Simulation summary

compound  symmetry  theory  orientationally averaged effective hole mass (harmonic average) [m0]
MgO2Zn  Pm, no. 6  DFT (PBEsol)  0.900